Calculated properties

| Formula | Symmetry | Method | Result |
|---|---|---|---|
| As2SeS2 | C2 | HSE06 | calculated least direct gap 2.10 eV |
| PdCdRb2Cl6 | Fm-3m | r2SCAN+rVV10 | calculated least direct gap 0.42 eV |
| Sr3Sc3B5O15 | R3 | r²SCAN | calculated least direct gap 4.51 eV |
| LiBiPd2O4 | P4/nmm | GGA-PBE | calculated least direct gap 0.87 eV |
| Li2S | P4/nmm | HSE06 | calculated least direct gap 4.70 eV |
| orthorhombic LiTiO5P | - | r²SCAN | calculated least direct gap 3.70 eV |
| CuLuBaTeS2 | Cmcm | HSE06 | calculated least direct gap 1.42 eV; density 5.86 g/cm³; energy above competing phases 72 meV/atom |
| GaAc3O6 | P21/c | HSE06 | calculated least direct gap 5.23 eV; density 8.96 g/cm³ |